Relaxed structures from a DFT study of Bi on As's site at the Ga core of the Frank partial of vacancy type in GaAs (F-43m)

They can include metastable forms and reference structures, such as a clean host or a free molecule. Learned potentials proposed many of the starting structures, and made any amorphous part.

The defect in the dipole's cell (As307BiGa308, charge +2), relaxed in r2SCAN:
616
Lattice="21.3215 -21.2769 -1.8854 20.0624 21.2769 1.9412 0 0 16.0337" pbc="T T T"
As 23.969 -11.878 0.05
Ga 26.286 -11.046 0.026
As 26.286 -8.587 0.032
Ga 28.531 -7.62 0.005
As 33.072 -7.476 0.033
Ga 7.863 -6.634 0.042
As 28.499 -5.209 0.022
Ga 24.005 -4.546 0.041
As 7.914 -4.167 0.031
Ga 30.547 -3.889 0.038
Ga 10.277 -3.614 -0.032
Ga 3.353 -2.953 0.028
As 24.102 -2.112 0.039
Ga 29.536 -1.692 0.019
Ga 26.363 -1.217 0.024
As 3.502 -0.47 0.04
As 19.116 -18.344 0.095
Ga 21.5 -17.581 0.095
As 21.586 -15.118 0.073
Ga 23.942 -14.341 0.059
Ga 16.951 -14.1 0.08
As 17.001 -11.635 0.072
Ga 19.35 -10.952 0.066
Ga 12.432 -10.401 0.077
As 19.378 -8.502 0.065
As 12.444 -7.945 0.09
Ga 21.701 -7.759 0.053
Ga 14.817 -7.391 0.061
Ga 35.29 -6.304 0.068
As 21.704 -5.314 0.055
As 14.845 -4.959 0.063
Ga 17.194 -4.33 0.07
As 35.295 -3.794 0.068
Ga 37.643 -2.861 0.056
As 17.245 -1.911 0.092
Ga 19.562 -1.174 0.069
Ga 12.702 -0.596 0.096
As 37.754 -0.36 0.075
Ga 35.446 0.562 0.175
Ga 14.954 2.116 0.219
As 12.601 1.734 0.872
Ga 9.472 7.562 1.786
As 7.36 6.181 1.937
As 14.094 7.653 1.923
As 9.532 10.02 1.872
As 16.311 11.018 1.949
Ga 11.687 11.314 1.915
Ga 27.46 -14.293 2.032
As 27.473 -11.791 2.038
Ga 29.684 -10.63 2.01
As 29.756 -8.165 2.028
Ga 25.146 -7.775 2.038
Ga 31.89 -6.799 2.036
As 25.141 -5.323 2.043
Ga 27.397 -4.394 2.024
As 31.886 -4.277 2.037
As 4.505 -3.831 2.03
Ga 6.894 -3.162 2.033
Ga 34.064 -2.944 2.045
As 27.724 -1.964 2.026
Ga 22.997 -1.247 2.047
As 7.176 -0.651 2.022
Ga 4.817 0.318 2.019
Ga 31.877 1.002 2.027
As 22.979 1.18 2.046
Ga 25.282 1.96 2.035
As 4.971 2.819 2.009
As 32.158 3.487 2.015
Ga 7.377 3.605 2.016
Ga 34.545 4.049 2.036
As 25.298 4.367 2.02
As 18.537 4.521 2.044
Ga 27.643 4.938 2.02
Ga 20.825 5.306 2.024
As 34.651 6.531 2.018
As 27.721 7.372 2.003
As 20.845 7.744 1.991
Ga 30.102 7.876 2.011
Ga 23.159 8.486 1.993
Ga 16.341 8.579 1.961
As 30.121 10.333 2
As 23.186 10.928 1.979
Ga 25.525 11.613 1.986
Ga 18.614 11.866 1.962
As 25.561 14.058 1.976
As 18.638 14.321 1.953
Ga 20.977 15.107 1.963
As 21.045 17.565 1.956
As 22.687 -18.408 2.103
Ga 17.943 -17.493 2.095
As 25.12 -15.149 2.066
As 18.064 -15.013 2.082
Ga 20.426 -14.282 2.078
As 20.479 -11.818 2.069
As 13.544 -11.33 2.073
Ga 22.815 -11.052 2.056
Ga 15.902 -10.718 2.075
As 22.837 -8.593 2.055
As 15.921 -8.267 2.076
As 8.957 -7.559 2.054
Ga 18.272 -7.626 2.07
Ga 11.309 -6.958 2.064
As 18.292 -5.189 2.075
As 11.324 -4.475 2.07
Ga 20.609 -4.457 2.061
Ga 13.735 -4.115 2.069
As 20.689 -2.021 2.063
As 13.706 -1.721 2.077
Ga 16.083 -1.076 2.084
As 34.073 -0.303 2.08
Ga 38.988 0.45 2.066
As 16.254 1.316 2.097
Ga 18.52 2.092 2.064
Ga 13.993 5.258 2.127
As 11.571 4.74 2.536
As 12.745 1.496 3.388
As 10.851 6.876 3.662
Ga 12.899 8.269 3.907
As 12.896 10.702 3.926
Ga 26.274 -11.045 4.043
As 26.279 -8.584 4.045
As 12.445 -7.931 4.046
Ga 28.509 -7.587 4.023
As 33.076 -7.47 4.041
As 28.491 -5.187 4.035
Ga 24.009 -4.548 4.049
Ga 30.551 -3.887 4.038
As 35.286 -3.744 4.049
Ga 3.356 -2.957 4.027
Ga 29.539 -1.695 4.014
Ga 26.369 -1.226 4.043
As 3.514 -0.475 4.002
Ga 1.179 0.396 4.001
As 30.537 0.5 4.037
As 26.401 1.154 4.038
Ga 15.038 2.112 4.031
As 8.556 2.613 4.045
As 35.62 3.049 4.036
Ga 3.754 3.651 3.995
As 28.736 4.124 4.038
As 21.913 4.454 4.035
Ga 31.127 4.481 4.035
Ga 24.22 5.199 4.039
Ga 17.433 5.345 4.045
As 31.209 6.942 4.016
Ga 33.576 7.487 4.023
As 24.27 7.628 3.998
As 17.44 7.776 3.986
Ga 26.61 8.286 3.985
Ga 19.735 8.589 3.995
As 26.64 10.719 3.984
As 19.749 11.035 3.973
Ga 29.015 11.26 4
Ga 15.14 11.752 3.957
Ga 22.074 11.802 3.98
As 15.161 14.223 3.956
As 22.12 14.257 3.97
Ga 24.472 14.975 3.981
Ga 17.472 15.124 3.957
As 17.506 17.593 3.95
Ga 19.876 18.397 3.958
As 19.995 20.872 3.957
As 19.112 -18.347 4.102
Ga 21.499 -17.586 4.106
As 21.583 -15.122 4.085
Ga 23.938 -14.346 4.074
Ga 16.947 -14.109 4.083
As 23.961 -11.881 4.063
As 17.001 -11.643 4.076
Ga 19.349 -10.955 4.074
Ga 12.437 -10.386 4.06
As 19.378 -8.504 4.072
Ga 21.703 -7.761 4.06
Ga 14.815 -7.371 4.086
Ga 7.856 -6.629 4.058
Ga 35.28 -6.272 4.056
As 21.708 -5.316 4.063
As 14.836 -4.934 4.096
Ga 17.19 -4.327 4.08
As 7.9 -4.159 4.062
Ga 37.643 -2.85 4.062
As 24.105 -2.114 4.052
As 17.247 -1.908 4.07
Ga 19.563 -1.168 4.057
Ga 12.709 -0.789 4.136
As 37.715 -0.353 4.054
Ga 8.25 0.112 4.146
Ga 35.362 0.515 4.058
As 19.558 1.261 4.093
Ga 21.856 2.02 4.05
As 15.171 4.506 4.089
Ga 10.268 -3.64 4.177
Ga 11.027 3.088 4.252
As 10.355 -1.223 4.815
Ga 28.616 1.832 4.795
Ga 9.557 7.322 5.783
As 9.598 9.872 5.829
As 7.348 6.145 5.899
As 13.997 7.521 5.941
Ga 11.685 11.304 5.923
Ga 27.494 -14.314 6.045
As 27.488 -11.807 6.034
Ga 29.714 -10.673 5.952
As 29.771 -8.193 6
Ga 25.144 -7.769 6.049
Ga 31.888 -6.792 6.037
Ga 27.401 -4.384 6.042
As 31.885 -4.268 6.043
As 4.471 -3.847 6.04
As 27.746 -1.957 6.042
As 34.127 -0.342 6.048
Ga 4.676 0.339 6.029
Ga 31.939 0.87 6.038
As 22.944 1.168 6.048
Ga 25.225 1.915 6.033
As 4.957 2.821 5.998
As 32.156 3.414 6.028
Ga 7.377 3.599 6.016
Ga 34.531 4.025 6.034
As 25.342 4.345 6.023
Ga 27.674 5.067 6.02
Ga 20.808 5.295 6.039
As 34.649 6.514 6.026
As 27.709 7.465 6.008
As 20.857 7.736 5.995
Ga 30.108 7.888 6.013
Ga 16.254 8.508 5.982
Ga 23.168 8.488 5.998
As 30.129 10.343 6.006
As 23.188 10.927 5.986
As 16.29 10.967 5.966
Ga 25.531 11.594 5.993
Ga 18.595 11.842 5.974
As 25.561 14.045 5.987
As 18.632 14.303 5.964
Ga 20.972 15.097 5.971
As 21.046 17.558 5.962
As 22.698 -18.407 6.112
Ga 17.941 -17.492 6.1
As 25.139 -15.15 6.074
As 18.061 -15.012 6.09
Ga 20.422 -14.281 6.086
As 20.477 -11.817 6.078
As 13.534 -11.309 6.077
Ga 22.812 -11.049 6.066
Ga 15.901 -10.731 6.079
As 22.837 -8.59 6.065
As 15.922 -8.285 6.078
As 8.971 -7.566 6.06
Ga 18.27 -7.632 6.077
Ga 11.358 -7.089 6.078
As 25.145 -5.317 6.054
As 18.288 -5.196 6.08
As 11.409 -4.662 6.085
Ga 20.604 -4.463 6.066
Ga 13.745 -4.01 6.103
Ga 6.836 -3.163 6.064
Ga 34.077 -2.955 6.052
As 20.663 -2.029 6.069
As 13.858 -1.567 6.144
Ga 22.976 -1.258 6.053
Ga 16.207 -1.035 6.09
As 6.932 -0.635 6.083
Ga 38.967 0.448 6.059
As 16.053 1.368 6.136
Ga 18.385 2.106 6.079
As 18.509 4.531 6.069
Ga 13.896 5.072 6.075
As 12.106 3.433 6.387
As 10.384 -1.188 7.344
Ga 28.616 1.834 7.269
As 10.704 6.862 7.841
Ga 12.829 8.197 7.936
As 12.876 10.661 7.933
As 15.146 14.237 7.95
Ga 26.287 -11.045 8.042
As 26.288 -8.587 8.048
Ga 28.534 -7.62 8.018
As 33.071 -7.457 8.047
As 28.504 -5.21 8.037
As 7.914 -4.167 8.048
Ga 30.552 -3.889 8.049
Ga 10.277 -3.615 7.986
Ga 3.355 -2.954 8.045
Ga 26.368 -1.221 8.037
Ga 8.337 0.209 7.964
Ga 1.177 0.397 8.028
As 30.534 0.501 8.036
Ga 35.363 0.513 8.039
As 26.401 1.159 8.029
Ga 21.86 2.017 8.049
As 8.587 2.822 8.044
As 35.62 3.046 8.035
Ga 3.773 3.651 8.003
As 28.735 4.13 8.008
As 21.921 4.451 8.037
Ga 31.128 4.483 8.016
Ga 24.225 5.198 8.008
As 31.209 6.944 8.015
Ga 33.572 7.502 8.021
As 24.268 7.628 8.007
As 17.453 7.77 7.98
Ga 26.609 8.283 8.026
Ga 19.744 8.584 7.989
As 26.636 10.715 8.008
As 19.752 11.03 7.978
Ga 29.01 11.257 8.007
Ga 15.114 11.752 7.955
Ga 22.075 11.796 7.987
As 22.113 14.248 7.978
Ga 24.461 14.963 7.985
Ga 17.466 15.126 7.961
As 17.508 17.597 7.954
Ga 19.882 18.403 7.963
As 20.002 20.88 7.955
As 19.116 -18.344 8.104
Ga 21.5 -17.581 8.107
As 21.587 -15.118 8.089
Ga 23.942 -14.341 8.075
Ga 16.951 -14.1 8.092
As 23.969 -11.878 8.066
As 17.001 -11.635 8.088
Ga 19.35 -10.952 8.082
Ga 12.432 -10.401 8.096
As 19.378 -8.502 8.081
As 12.444 -7.945 8.108
Ga 21.701 -7.759 8.069
Ga 14.817 -7.392 8.078
Ga 7.864 -6.634 8.059
Ga 35.279 -6.27 8.065
As 21.705 -5.313 8.071
As 14.845 -4.959 8.08
Ga 24.005 -4.546 8.056
Ga 17.194 -4.33 8.087
As 35.286 -3.742 8.064
Ga 37.644 -2.851 8.069
As 24.105 -2.112 8.055
As 17.246 -1.912 8.109
Ga 29.541 -1.696 8.055
Ga 19.563 -1.174 8.085
Ga 12.703 -0.598 8.113
As 3.509 -0.471 8.055
As 37.716 -0.354 8.063
As 19.564 1.256 8.051
As 15.114 4.518 8.118
Ga 17.39 5.343 8.078
Ga 14.954 2.114 8.235
Ga 10.725 4.357 8.159
As 12.602 1.732 8.887
Ga 9.472 7.566 9.802
As 14.096 7.651 9.937
As 9.532 10.026 9.889
Ga 11.685 11.326 9.927
Ga 27.459 -14.293 10.049
Ga 29.684 -10.63 10.028
As 29.757 -8.165 10.043
Ga 27.397 -4.393 10.037
As 4.505 -3.832 10.048
Ga 6.893 -3.163 10.05
As 27.725 -1.963 10.045
As 7.176 -0.651 10.039
As 34.072 -0.303 10.017
Ga 4.817 0.318 10.037
Ga 31.877 1.002 10.045
Ga 25.282 1.96 10.034
As 4.972 2.819 10.026
As 32.158 3.487 10.04
Ga 7.376 3.606 10.033
Ga 34.545 4.049 10.028
As 25.298 4.368 10.032
Ga 27.643 4.938 10.027
Ga 20.825 5.306 10.038
As 7.361 6.183 9.953
As 34.651 6.532 10.025
As 27.721 7.372 10.015
As 20.846 7.743 10.007
Ga 30.102 7.876 10.017
Ga 23.159 8.486 10.008
Ga 16.343 8.575 9.975
As 30.121 10.333 10.013
As 23.187 10.927 9.996
As 16.315 11.013 9.959
Ga 25.526 11.613 10.001
Ga 18.616 11.864 9.977
As 25.561 14.058 9.992
As 18.642 14.319 9.967
Ga 20.98 15.105 9.979
As 21.048 17.563 9.972
As 22.683 -18.407 10.118
Ga 17.955 -17.477 10.103
As 25.12 -15.149 10.083
As 18.07 -15.003 10.096
Ga 20.431 -14.276 10.094
As 20.481 -11.814 10.085
As 27.473 -11.791 10.055
As 13.546 -11.335 10.09
Ga 22.817 -11.049 10.072
Ga 15.902 -10.719 10.092
As 22.838 -8.592 10.071
As 15.921 -8.267 10.093
Ga 25.146 -7.774 10.053
As 8.957 -7.559 10.071
Ga 18.272 -7.627 10.087
Ga 11.309 -6.958 10.082
Ga 31.89 -6.799 10.058
As 25.141 -5.322 10.058
As 18.292 -5.19 10.092
As 11.324 -4.475 10.088
Ga 20.609 -4.457 10.077
As 31.886 -4.277 10.053
Ga 13.736 -4.116 10.086
Ga 34.064 -2.945 10.062
As 20.689 -2.021 10.079
As 13.706 -1.722 10.094
Ga 22.997 -1.247 10.061
Ga 16.084 -1.077 10.101
Ga 38.988 0.45 10.052
As 22.979 1.18 10.055
As 16.255 1.315 10.112
Ga 18.521 2.091 10.077
As 18.538 4.52 10.06
Ga 13.993 5.257 10.142
As 11.57 4.741 10.551
As 12.746 1.496 11.403
As 10.851 6.877 11.676
Ga 35.444 0.563 11.924
Ga 12.899 8.269 11.919
As 12.896 10.702 11.935
As 15.161 14.222 11.944
Ga 28.507 -7.586 12.036
As 28.486 -5.186 12.05
Ga 30.546 -3.886 12.048
As 35.294 -3.795 12.044
Ga 3.354 -2.957 12.043
As 3.507 -0.475 12.016
As 37.752 -0.358 12.042
Ga 1.169 0.397 12.011
As 30.463 0.529 12.021
Ga 15.039 2.112 12.047
As 35.636 3.078 12.025
Ga 3.751 3.65 12.011
Ga 31.114 4.505 12.045
As 31.205 6.958 12.028
Ga 33.578 7.48 12.038
As 24.27 7.628 12.013
As 17.441 7.776 12.002
Ga 26.61 8.288 11.997
Ga 19.736 8.588 12.012
As 26.639 10.72 11.999
As 19.75 11.034 11.99
Ga 29.016 11.259 12.015
Ga 15.14 11.752 11.959
Ga 22.075 11.801 11.997
As 22.12 14.256 11.987
Ga 24.472 14.974 11.998
Ga 17.472 15.124 11.968
As 17.506 17.593 11.96
Ga 19.876 18.397 11.97
As 19.995 20.872 11.955
As 19.108 -18.338 12.119
Ga 21.497 -17.585 12.123
As 21.584 -15.121 12.102
Ga 23.939 -14.346 12.09
Ga 16.947 -14.111 12.1
As 23.961 -11.881 12.08
As 17 -11.644 12.093
Ga 19.349 -10.956 12.09
Ga 26.274 -11.045 12.059
Ga 12.439 -10.389 12.077
As 26.278 -8.584 12.061
As 19.378 -8.505 12.089
As 12.446 -7.934 12.063
Ga 21.703 -7.762 12.077
As 33.076 -7.488 12.055
Ga 14.816 -7.372 12.103
Ga 7.856 -6.63 12.075
Ga 35.29 -6.306 12.053
As 21.707 -5.316 12.079
As 14.837 -4.934 12.113
Ga 24.008 -4.549 12.065
Ga 17.191 -4.327 12.097
As 7.899 -4.16 12.079
Ga 37.642 -2.86 12.075
As 24.102 -2.115 12.068
As 17.246 -1.908 12.087
Ga 29.534 -1.69 12.051
Ga 19.562 -1.169 12.074
Ga 26.364 -1.222 12.055
As 26.362 1.158 12.054
As 19.555 1.261 12.108
Ga 21.852 2.02 12.06
As 8.556 2.613 12.061
As 28.724 4.14 12.055
As 15.172 4.505 12.104
As 21.912 4.454 12.05
Ga 24.219 5.199 12.053
Ga 17.434 5.345 12.061
Ga 10.267 -3.64 12.194
Ga 12.708 -0.788 12.153
Ga 8.248 0.112 12.163
Ga 11.027 3.089 12.267
As 10.354 -1.223 12.832
Ga 28.561 1.854 12.807
Ga 9.557 7.318 13.799
As 9.598 9.866 13.844
As 7.348 6.143 13.916
Ga 11.686 11.292 13.936
Ga 29.71 -10.686 13.969
As 29.754 -8.212 14.017
Ga 4.669 0.339 14.046
Ga 25.194 1.92 14.049
As 4.954 2.82 14.015
As 32.13 3.462 14.045
Ga 7.375 3.597 14.032
As 25.336 4.349 14.041
Ga 27.664 5.082 14.037
As 34.649 6.499 14.043
As 13.996 7.522 13.955
As 27.705 7.478 14.025
As 20.857 7.735 14.013
Ga 30.105 7.895 14.03
Ga 16.253 8.511 13.996
Ga 23.168 8.487 14.016
As 30.129 10.348 14.023
As 23.187 10.927 14.003
As 16.286 10.971 13.976
Ga 25.531 11.593 14.01
Ga 18.593 11.843 13.989
As 25.56 14.044 14.005
As 18.628 14.305 13.978
Ga 20.969 15.098 13.987
As 21.044 17.56 13.978
As 22.694 -18.407 14.131
Ga 17.953 -17.476 14.126
As 25.137 -15.152 14.092
As 18.067 -15.001 14.109
Ga 20.427 -14.275 14.103
Ga 27.492 -14.318 14.063
As 20.479 -11.813 14.096
As 27.485 -11.812 14.051
As 13.536 -11.314 14.094
Ga 22.813 -11.047 14.083
Ga 15.901 -10.732 14.097
As 22.837 -8.589 14.082
As 15.922 -8.286 14.095
Ga 25.144 -7.768 14.066
As 8.971 -7.566 14.077
Ga 18.27 -7.633 14.094
Ga 11.358 -7.089 14.095
Ga 31.871 -6.846 14.054
As 25.142 -5.317 14.071
As 18.288 -5.197 14.098
As 11.409 -4.662 14.101
Ga 20.604 -4.464 14.084
Ga 27.398 -4.384 14.059
As 31.842 -4.354 14.06
Ga 13.745 -4.009 14.119
As 4.469 -3.846 14.057
Ga 6.835 -3.163 14.08
Ga 34.053 -3.177 14.07
As 20.66 -2.031 14.086
As 27.734 -1.955 14.059
Ga 22.973 -1.259 14.07
Ga 16.207 -1.034 14.107
As 6.927 -0.635 14.1
Bi 34.098 -0.395 14.067
Ga 38.964 0.457 14.075
Ga 31.771 0.967 14.055
As 22.922 1.167 14.066
Ga 18.385 2.107 14.097
Ga 34.53 4.001 14.051
As 18.509 4.533 14.086
Ga 13.897 5.073 14.09
Ga 20.809 5.294 14.056
As 13.857 -1.567 14.16
As 16.054 1.369 14.153
As 12.107 3.433 14.401
Ga 28.561 1.856 15.29
As 10.383 -1.187 15.36
As 10.704 6.858 15.858
Ga 8.335 0.208 15.98
As 26.363 1.163 16.047
Ga 3.771 3.65 16.02
As 28.724 4.146 16.025
Ga 31.114 4.506 16.04
Ga 24.224 5.198 16.029
As 31.205 6.959 16.038
Ga 33.575 7.494 16.039
As 24.267 7.628 16.027
As 17.45 7.775 15.997
Ga 12.829 8.193 15.953
Ga 26.608 8.285 16.048
Ga 19.742 8.585 16.006
As 12.876 10.657 15.95
As 26.636 10.716 16.027
As 19.749 11.031 15.995
Ga 29.01 11.256 16.026
Ga 15.115 11.746 15.972
Ga 22.073 11.797 16.004
As 15.145 14.228 15.966
As 22.11 14.249 15.995
Ga 24.458 14.964 16.002
Ga 17.463 15.123 15.978
As 17.506 17.597 15.971
Ga 19.88 18.405 15.98
As 19.998 20.882 15.972
Ga 1.167 0.398 16.051
As 30.46 0.53 16.087
As 19.561 1.256 16.072
Ga 21.856 2.018 16.074
As 8.586 2.821 16.061
As 35.637 3.075 16.08
As 15.113 4.521 16.135
As 21.92 4.452 16.056
Ga 17.389 5.347 16.095
Ga 10.726 4.353 16.177
